Calculated properties

Sr₃Al₂Ge₂(001) surface (Immm); r2SCAN; vacuum work function 1.82 eV
Ti₆MnRu₅(100) surface (Immm), nonmagnetic calculation; r2SCAN; vacuum work function 4.52 eV
rock salt scandium monoselenide(100) surface (Fm-3m); r2SCAN; vacuum work function 3.12 eV
Ti₃Nb₂Mo(101) surface (P2₁/m); r2SCAN; vacuum work function 3.43 eV